Calculated properties

We ran an estimate of Ce³⁺'s light (r2SCAN+U ΔSCF and a learned potential's force constants) on Ba2I5K (space group P2_1/c, monoclinic) and found that its estimated Ce³⁺ Stokes shift is 0.10 eV and its predicted full width at half maximum of each of the two Ce³⁺ emission sub-bands at 300 K is 119 meV.
When Gd(OH)S (space group Pnma) is calculated with an estimate of Ce³⁺'s light (r2SCAN+U ΔSCF and a learned potential's force constants), the estimated Ce³⁺ Stokes shift is 0.41 eV and the predicted full width at half maximum of each of the two Ce³⁺ emission sub-bands at 300 K is 271 meV.